compound	space group	case	theory	remark	result
monoclinic CaO<sub>8</sub>P<sub>4</sub>Sr	No. 8	-	HSE06+D3(BJ)	-	calculated minimum direct energy gap 4.791 eV; median ħω of optical transitions 9.650 eV
trigonal O<sub>2</sub>SYb<sub>2</sub>	No. 164	at p = 6 GPa	DFT-PBEsol	4f levels left out	calculated minimum direct energy gap 3.191 eV
tetragonal HgO<sub>6</sub>Ta<sub>2</sub>	No. 136	(001) plane strained biaxially by +1.5%	TM	-	calculated minimum direct energy gap 2.390 eV
trigonal Mg<sub>2</sub>S<sub>4</sub>Si	No. 164	-1% [11-20] uniaxial strain	DFT-HSE06	-	calculated minimum direct energy gap 3.386 eV; harmonic mean of the directional hole effective masses 1.449 mₑ; strain energy 0.111 meV per atom; uniaxial normal stress (compression negative) -0.609 GPa